First-principles data

PBEsol gives the cesium magnesium chloride(10-10) surface in P63/mmc, No. 194 (6.2 Å slab) a mean distance to the nearest neighbour of 2.673 Å, a distance between the film's outermost nuclei of 3.861 Å and a shortest distance between two atoms of 2.466 Å.
r²SCAN gives the (001) surface plane of Mg2ZnO3 (magnesium zinc oxide) in Immm, No. 71 (9.1 Å slab) an electron affinity of 2.5 eV.
PBEsol gives Nb4CN3 in Pm-3m, No. 221 (remark: doubtful: it includes the strain energy of another functional's geometry) an energy of mixing from NbC and NbN in the Fm-3m structure of -2.537 meV/atom.
PBE predicts that neutral antisite vanadium on the niobium sublattice in NbVO5 (niobium vanadium oxide) in P1, No. 1 (28-atom simulation cell) has a mean outward shift of the defect site's first shell of neighbours of -0.104 Å and a largest shift of a host atom of 0.159 Å.
PBEsol gives an isolated sheet of Al2TeSe (remark: doubtful) an ionization potential of 5.2 eV.
PET-MAD-S 1.6 (machine-learned potential) gives the chalcostibite copper antimony disulfide(100) surface in Pnma, No. 62 (6.0 Å slab) a surface energy of 0.5 J/m².
PBE+D3(BJ) gives an isolated sheet of VSeTe in P-3m1, No. 164 (2 layers thick) a net magnetic moment of 0.3 μB per atom.
PBEsol predicts that the CuAu-type LiBi(110) surface (11.8 Å slab) has a mean distance to the nearest neighbour of 3.083 Å, a distance between the film's outermost nuclei of 9.300 Å and a shortest distance between two atoms of 3.040 Å.
PBE+D3(BJ) predicts that a neutral Al-on-As antisite in zinc-blende AlAs in F-43m (32-atom cell) has a largest spin moment on one atom of 0.141 μB.
LDA gives Na2TaNbO6 (sodium tantalum niobium oxide) in R3, No. 146 a mean electron effective mass of 0.59 electron masses.
WC gives HZO in Pban, No. 50 a volume of 11 Å³ per atom.
LDA predicts that a neutral Mo vacancy (site 1 of 2) in NbWMo2S8 in P3m1 (36-atom cell, from the pure elements) (remark: doubtful: it includes the strain energy of another functional's geometry) has a formation energy of 7.0 eV.
PBE gives perovskite KMgF3 in Pm-3m a mean electron effective mass of 0.52 electron masses.
PBE gives the Nb2AsP(010) surface in Imm2, No. 44 (8.5 Å slab) a work function of 4.5 eV.
PBEsol predicts that the Ga(Ge) defect (next to 1 Au, 3 Pt and 6 Zn) in PtAuZn2Ge2 (platinum gold zinc germanide) in R3m, No. 160 (substitution level 1/8) has a density of states within about 0.4 eV of the Fermi level of 0.377 states/eV per atom.
optB88-vdW gives the (10-10) surface plane of Au5CuSn6 intermetallic in P-3m1, No. 164 (11.4 Å slab) (remark: doubtful: it includes the strain energy of another functional's geometry) a surface energy of 0.9 J/m².
optB88-vdW predicts that SnSiC2 in P-4m2, No. 115 has a bulk modulus of 159 GPa.
rev-vdW-DF2 gives an isolated sheet of boron nitride in P-6m2, No. 187 (3 layers thick) a cleavage energy of 0.4 J/m².
PBE gives the CaCdGeP2(11-20) surface in P63mc, No. 186 (4.0 Å slab) (remark: doubtful: it includes the strain energy of another functional's geometry) a surface energy of 0.6 J/m².
PBEsol predicts that the (110) surface plane of VAu4 intermetallic in I4/m, No. 87 (13.8 Å slab) (remark: doubtful: it includes the strain energy of another functional's geometry) has a surface energy of 1.7 J/m².
PBEsol gives a (110)-oriented film of VPtSi (vanadium platinum silicide) (slab thickness of about 8 Å, indexed in the ordered cell, Si atoms nearest the surface replaced with Zr) a net magnetic moment of 0.3 μB per atom.
HSE06+D3(BJ)-ATM predicts that a neutral In-on-P antisite (site 1 of 5) in In4GaP5 in Cm (30-atom cell) has a computed gap between filled and empty levels of 0.000 eV.
PBEsol predicts that the (001) surface of TaGe2 in Fddd (8.9 Å film) has a mean distance to the nearest neighbour of 2.623 Å, a distance between the film's outermost nuclei of 7.064 Å and a shortest distance between two atoms of 2.552 Å.
PET-MAD-S 1.6 (machine-learned potential) gives 1T-niobium diselenide (remark: doubtful: it includes the strain energy of another functional's geometry) a formation energy of -0.9 eV per atom.
r²SCAN gives the (11-20) surface of KNO3 in R3m (11.0 Å film) a mean distance to the nearest neighbour of 1.559 Å, a distance between the film's outermost nuclei of 9.760 Å and a shortest distance between two atoms of 1.257 Å.
LDA gives MoSi2-type Au2Al in I4/mmm, No. 139 a formation energy of -0.4 eV per atom. Experimentally, Au2Al (γ) has a formation enthalpy of -104.7 kJ/mol.
LDA predicts that an isolated sheet of tetradymite-type Sb2SeTe2 (2 layers thick) has an electron affinity of 4.7 eV.
PBE+D3(BJ) gives an isolated sheet of HfZrS4 (hafnium zirconium sulfide) in P2/m, No. 10 (layer number N = 1) a cleavage energy of 0.4 J/m².
PET-OMAD-S (machine-learned potential) gives Cd2Zn2TeSe3 in R3m, No. 160 a bulk modulus of 52 GPa.
PBE gives the orthorhombic perovskite SRO(100) surface (5.5 Å slab) a density of states within about 0.2 eV of the Fermi level of 0.883 states/eV per atom.
PBE gives the Sc2CS(11-20) surface in P3m1, No. 156 (5.7 Å slab) an ionization potential of 3.5 eV.
PBE gives AlGaF6 (aluminum gallium fluoride) in R-3, No. 148 a shear modulus (Hill average) of 49.55 GPa, a Young's modulus (Hill average) of 102.4 GPa, a highest zone-centre vibration of the computed cell of 653.7 cm⁻¹, an energy of mixing from GaF3 and AlF3 in the R-3c structure of 6.000 meV/atom, a Poisson's ratio (Hill average) of 0.033 and a longitudinal speed of sound in a polycrystal of 5.333 km/s.